First-principles data

SrMoO4 (strontium molybdate) (space group C2/c, #15), keeping the HgMoO4 lattice | HSE06 | calculated direct band gap 4.525 eV
Ti3NiRh2 (space group P4/mmm) | PET-OMat-S (machine-learned potential) | V/N 14.5 A^3/atom
Cd2SnO4 (cadmium stannate) (space group Pbam, #55), uniaxial [001] strain of +1.5% | r2SCAN | strain energy Es 1.864 meV/atom | σ_uniaxial (tensile > 0) 3.106 GPa
Mg4SO3 (space group Amm2) | r2SCAN | O–neighbour distance averaged over the 4 closest atoms 2.021 Å
Ga3AlN2P2 (space group Amm2) | r2SCAN | V/N 15.3 A^3/atom
In2SeTe (space group R3m, #160) | GW (G0W0@r2SCAN) | calculated electronic band gap 0.93 eV
Ce3NaRb2S6 (space group C2/m, #12) | SOGGA11 | E_f -1.41 eV atom⁻¹
Ba3O9Sc4 (space group R-3, #148), biaxial ε∥ = +1.5%, (11-20) plane | r2SCAN | lattice parameter a 5.843 Å | unit cell dimension c 24.17 Å | mass per unit volume 5.191 g/cm³ | mean nearest-neighbour distance 2.205 Å | min. Sc–1NN distance 2.071 Å | longest center-to-vertex distance in the Sc coordination polyhedron 2.273 Å